First-principles data

Q: What does PBE give for KHf₄S₈ (F4̄3m)?
A: The density is 5.14 g/cc, the energy above the convex hull of competing phases is 102 meV atom⁻¹, the atomisation energy per atom is 5.38 eV per atom and the density of states at the Fermi level is 0.32 per eV per atom.